With r2SCAN+rVV10, we obtain for the etch step *Ga + *NH2 + HF(g) + HF(g) → *Ga-F + HF(g) + NH3(g) (HF turning NH2 into NH3, with a second HF as the proton's relay) on GaN(10-10), with one NH2 on each top Ga and one H on each top N (0.99 nm² cell) an equilibrium length of the product's new Ga-F bond of 1.82 angstrom.